Computed values

At the HSE06 level, Rb2CsKAg4S4 [C2/m] (+1% biaxial strain in the (100) plane) shows a calculated band gap of 1.3 eV.
At the optB88-vdW level, tetragonal barium cobalt gold nitride (Ba2CoAuN) [P4/mmm] shows a calculated band gap of 0.0 eV.